| Compound | Space group | System | Theory | Result |
|---|---|---|---|---|
| tetragonal MoW2Ta2 | I4mm | uniaxial strain ε = +1% along [100] | hybrid DFT (HSE06) | density of states within about 0.2 eV of the Fermi level 0.460 states/eV per atom; energy relative to the unstrained cell 1.966 meV/atom; uniaxial stress, positive in tension 3.547 GPa |
| rhombohedral Pt3RhCa2 | R-3m | +2.25% [1-100]/[0001] shear strain | hybrid DFT (HSE06) | density of states within about 0.2 eV of the Fermi level 0.313 states/eV per atom; energy relative to the unstrained cell 1.843 meV/atom; shear stress 1.422 GPa |
| PbGe2Si5 | R3m | - | optPBE-vdW | density of states within about 0.2 eV of the Fermi level 0.104 states/eV per atom |
| tetragonal Pt4Si | I4/m | - | DFT (PBEsol) | density of states within about 0.2 eV of the Fermi level 0.828 states/eV per atom; elastic constant C11 318.3 GPa; elastic constant C12 258.4 GPa; elastic constant C13 165.0 GPa; elastic constant C33 262.6 GPa; elastic constant C44 11.62 GPa |
| CaIr2O6 | P-31m | on the lattice of BaIr2O6 | rSCAN | density of states within about 0.2 eV of the Fermi level 0.523 states/eV per atom; spin polarisation near the Fermi level -94.76 %; largest spin moment on one atom 1.091 μB |
| cubic Fe5Hf | F-43m | +3.6% strain along the [110] axis, no transverse cell relaxation | DFT (r2SCAN) | density of states within about 0.2 eV of the Fermi level 0.362 states/eV per atom; spin polarisation near the Fermi level -17.37 %; largest spin moment on one atom 3.080 μB; energy relative to the unstrained cell 14.86 meV/atom; uniaxial stress, positive in tension 9.459 GPa |
| hexagonal AuCaAs | P-6m2 | uniaxial strain ε = +4.5% along [1-100] | DFT (PBEsol) | density of states within about 0.2 eV of the Fermi level 0.285 states/eV per atom; mean Fermi velocity 4.619 10⁵ m/s; energy relative to the unstrained cell 11.75 meV/atom; uniaxial stress, positive in tension 3.662 GPa |
| rhombohedral IrSrGe2 | R-3m | lattice parameters set to SrNiGe2 values | BEEF-vdW | density of states within about 0.2 eV of the Fermi level 0.508 states/eV per atom; mean Fermi velocity 4.633 10⁵ m/s |
| monoclinic ZnSn2HgTe4 | C2/m | - | DFT-LDA | density of states within about 0.2 eV of the Fermi level 0.370 states/eV per atom |
| hexagonal Rh5Mo | P-62m | lattice parameters set to MoPd5 values | DFT-LDA | density of states within about 0.2 eV of the Fermi level 1.163 states/eV per atom |
| orthorhombic W2CSi | Pmc2_1 | - | DFT (r2SCAN) | density of states within about 0.2 eV of the Fermi level 0.385 states/eV per atom |
| hexagonal CoTiSi | P-62m | - | rSCAN | density of states within about 0.2 eV of the Fermi level 0.659 states/eV per atom |
| orthorhombic NiYC2 | Amm2 | - | hybrid DFT (HSE06) | density of states within about 0.2 eV of the Fermi level 0.182 states/eV per atom; mean Fermi velocity 5.711 10⁵ m/s |
| omega-tantalum | - | - | r2SCAN+SOC | density of states within about 0.2 eV of the Fermi level 1.014 states/eV per atom |
| trigonal SnInAgMg | P3m1 | - | optB86b-vdW | density of states within about 0.2 eV of the Fermi level 0.313 states/eV per atom; mean Fermi velocity 9.257 10⁵ m/s |
| orthorhombic AlHg4 | Immm | - | hybrid DFT (HSE06) | density of states within about 0.2 eV of the Fermi level 0.292 states/eV per atom |
| Sr2Ir2AlSi | P4mm | -4.5% biaxial strain in the (001) plane | TM | density of states within about 0.2 eV of the Fermi level 0.717 states/eV per atom; energy relative to the unstrained cell 53.67 meV/atom; mean in-plane stress, positive in tension -7.024 GPa |
| orthorhombic VHfGe2 | Imm2 | - | DFT-LDA | density of states within about 0.2 eV of the Fermi level 0.898 states/eV per atom; mean Fermi velocity 2.328 10⁵ m/s |
| tetragonal ZnZrSc | P4/nmm | lattice parameters set to ScZrAl values | DFT (r2SCAN) | density of states within about 0.2 eV of the Fermi level 1.066 states/eV per atom; Drude plasma energy (mean over directions) 3.619 eV; Drude plasma energy (in the basal plane) 4.014 eV; Drude plasma energy (along c) 2.659 eV; resistivity times mean free path, ρλ (mean over directions) 12.49 10⁻¹⁶ Ω m²; resistivity times mean free path, ρλ (in the basal plane) 10.06 10⁻¹⁶ Ω m² |
| tetragonal BiLuYO2 | I4mm | - | DFT (PBEsol) | density of states within about 0.2 eV of the Fermi level 0.116 states/eV per atom; shear modulus (Hill average) 38.77 GPa; Young's modulus (Hill average) 99.68 GPa; elastic constant C11 155.6 GPa; elastic constant C12 67.38 GPa; elastic constant C13 36.48 GPa |
| hexagonal Mg3Y | P6_3/mmc | lattice parameters set to YAl3 values | hybrid DFT (HSE06) | density of states within about 0.2 eV of the Fermi level 0.504 states/eV per atom |
| tetragonal RhLaP | I4_1md | - | BEEF-vdW | density of states within about 0.2 eV of the Fermi level 0.546 states/eV per atom |
| orthorhombic PtCoW | Imm2 | - | DFT (PBEsol) | density of states within about 0.2 eV of the Fermi level 0.782 states/eV per atom; mean Fermi velocity 3.983 10⁵ m/s; shear modulus (Hill average) 136.3 GPa; Young's modulus (Hill average) 356.6 GPa; Poisson's ratio (Hill average) 0.308; longitudinal speed of sound in a polycrystal 5.227 km/s |
| marcasite iridium pernitride | - | - | DFT (r2SCAN) | density of states within about 0.2 eV of the Fermi level 0.359 states/eV per atom |